Computed values

Crystal; Symmetry; System; Method; Remark; Result
WMo3S8; No. 8; +2% uniaxial strain along [010], other dimensions held; vdW-DF-cx; -; "strain energy Es 4.982 meV/atom; uniaxial stress (tension positive) 4.454 GPa"
MgPtTiO4; No. 74; -1% uniaxial strain along [001]; MACE-MPA-0 (machine-learned potential); -; "strain energy Es 0.188 meV/atom; uniaxial stress (tension positive) -0.454 GPa"
In3GaSbP3; No. 160; -1.5% biaxial strain in the (0001) plane, other dimensions held; r2SCAN meta-GGA; -; "strain energy Es 5.873 meV/atom; mean in-plane stress σ∥ (positive = tensile) -2.448 GPa"
NaBaCeAsO6; No. 216; -4.5% biaxial strain in the (001) plane; DFT (PBEsol); -; "strain energy Es 65.48 meV/atom; mean in-plane stress σ∥ (positive = tensile) -18.62 GPa"
Cd2HfTiO6; R3; +1% biaxial strain in the (0001) plane; PET-OMat-S (machine-learned potential); -; "strain energy Es 2.396 meV/atom; mean in-plane stress σ∥ (positive = tensile) 3.061 GPa"
HfZrTi2S8; No. 6; -3.6% biaxial strain in the (001) plane, other dimensions held; CHGNet 0.3.0 (machine-learned potential); -; "strain energy Es 28.01 meV/atom; mean in-plane stress σ∥ (positive = tensile) -7.038 GPa"
WMo3Te8; No. 187; +2.4% biaxial strain in the (0001) plane; rev-vdW-DF2; -; "strain energy Es 12.89 meV/atom; mean in-plane stress σ∥ (positive = tensile) 3.350 GPa"
TiNbSi4; No. 22; -0.8% uniaxial strain along [100]; SevenNet-l3i5 (machine-learned potential); -; "strain energy Es 0.555 meV/atom; uniaxial stress (tension positive) -1.546 GPa"
Li2HgGeO4; No. 20; +1.5% uniaxial strain along [010]; DFT (PBE); -; "strain energy Es 0.728 meV/atom; uniaxial stress (tension positive) 1.188 GPa"
HfSnSe4; No. 164; -1.6% biaxial strain in the (0001) plane; PBE+D3(BJ); -; "strain energy Es 5.692 meV/atom; mean in-plane stress σ∥ (positive = tensile) -2.296 GPa"
tetragonal CsAuI3; -; +1.2% biaxial strain in the (100) plane; MACE-MPA-0+D3(BJ) (machine-learned potential); -; "strain energy Es 0.805 meV/atom; mean in-plane stress σ∥ (positive = tensile) 0.252 GPa"
Ba2Zr2N3F3; No. 99; -0.5% biaxial strain in the (001) plane; PET-OMAD-S (machine-learned potential); -; "strain energy Es 0.632 meV/atom; mean in-plane stress σ∥ (positive = tensile) -1.171 GPa"
Ru5Si3; Pbam; +1.2% uniaxial strain along [001]; PET-OMat-S (machine-learned potential); -; "strain energy Es 1.582 meV/atom; uniaxial stress (tension positive) 3.243 GPa"
Ag3In2Sn; No. 123; +1.5% uniaxial strain along [100]; DFT (PBEsol); doubtful; strain energy Es 0.546 meV/atom
hexagonal diamond Si; P63/mmc; +2.4% biaxial strain in the (0001) plane; DFT-LDA; -; "strain energy Es 15.73 meV/atom; mean in-plane stress σ∥ (positive = tensile) 5.135 GPa"
ZrSn3S8; No. 166; -1% uniaxial strain along [0001]; PET-OMat-S (machine-learned potential); -; "strain energy Es 0.552 meV/atom; uniaxial stress (tension positive) -0.722 GPa"
4H-SiC; P63mc; +0.5% biaxial strain in the (10-10) plane; DFT (PBEsol); -; "strain energy Es 0.851 meV/atom; mean in-plane stress σ∥ (positive = tensile) 2.701 GPa"
CoNiTi2O6; No. 146; +4.5% shear strain between [1-100] and [11-20]; MACE-MPA-0 (machine-learned potential); -; "strain energy Es 5.149 meV/atom; shear stress component 3.505 GPa"
Sn3GeO8; No. 12; -1.5% biaxial strain in the (001) plane; PET-OMat-S (machine-learned potential); -; "strain energy Es 4.886 meV/atom; mean in-plane stress σ∥ (positive = tensile) -4.435 GPa"
HfMoN2; No. 187; +2% biaxial strain in the (0001) plane; PET-MAD-S 1.6 (machine-learned potential); -; "strain energy Es 14.11 meV/atom; mean in-plane stress σ∥ (positive = tensile) 10.32 GPa"
GePb5C5Sn; Cm; +3% biaxial strain in the (001) plane, other dimensions held; PBE+D3; -; "strain energy Es 19.83 meV/atom; mean in-plane stress σ∥ (positive = tensile) 4.626 GPa"
alpha-GeTe; R3m; -1.5% biaxial strain in the (11-20) plane, other dimensions held; DFT (PBE); -; "strain energy Es 3.402 meV/atom; mean in-plane stress σ∥ (positive = tensile) -1.338 GPa"
Ruddlesden-Popper Sr2ZrO4; No. 139; -1.5% biaxial strain in the (001) plane; PET-OMat-S (machine-learned potential); -; "strain energy Es 5.652 meV/atom; mean in-plane stress σ∥ (positive = tensile) -3.940 GPa"
In2AlGaO6; No. 8; -4.5% biaxial strain in the (100) plane; RPBE; -; "strain energy Es 37.05 meV/atom; mean in-plane stress σ∥ (positive = tensile) -10.37 GPa"